* fcc Co, (001) facet, t_film = 19.1 Å: EAM (force field) γ_surf 2.47 J/m2 [lab value: Co (Fm-3m): mean surface energy 2.282 J/m² (high temperature, near melting point)]
* C5 Hf6 [C2/m, monoclinic], (110) facet, t_film = 9.3 Å: PBEsol γ_surf 2.94 J/m2